Formula & Symmetry & Method & Result \\
\hline
monoclinic CsYMo$_2$O$_8$ & P2/c, no. 13 & G0W0 with the Bethe-Salpeter equation (from r2SCAN) & calculated G0W0+BSE optical gap 4.36 eV; G0W0-BSE energy of the first direct exciton 4.38 eV; calculated excitonic binding energy entering the optical bandgap 1.55 eV \\
Ca3Ir2In2 & Pbcm & r²SCAN & rigidity modulus 21 GPa; E 57 GPa \\
monoclinic ordered ZnGeAs$_{1.5}$P$_{0.5}$ & C2, no. 5 & HSE & calculated bandgap 1.35 eV \\
TaFe2 & P63/mmc & r²SCAN & average volume per atom 13.5 A^3/atom \\